First-principles data

PBEsol on HSE06 geometries gives Os at the Al position in aluminum nitride (charge +2, spin 1/2, about Cs symmetry, nucleus: N with 1 Os at 1.94 Å and 3 Al at 1.94 to 1.95 Å, 1.94 Å from the atom with the most spin) a ¹⁴N Fermi contact hyperfine constant of -0.53 MHz, a dipolar hyperfine coupling T of ¹⁴N (A∥ = A$_{iso}$ + 2T) of 1.47 MHz and a net unpaired spin inside the atomic Voronoi polyhedron of 0.026 electrons.

DD-PBE0 on HSE06 geometries predicts that Li on Ga's site next to Si on Ga's site in wurtzite GaN in P63mc (charge 0, spin 1/2, about Cs symmetry, nucleus: N with 4 Ga at 1.95 Å, 3.0 Å from the atom with the most spin) has a ¹⁴N Fermi contact hyperfine constant of 3.47 MHz, a dipolar hyperfine coupling T of ¹⁴N (A∥ = A$_{iso}$ + 2T) of 2.65 MHz, a ¹⁴N nuclear quadrupole coupling constant of 0.30 MHz and a net unpaired spin inside the atomic Voronoi polyhedron of 0.046 electrons.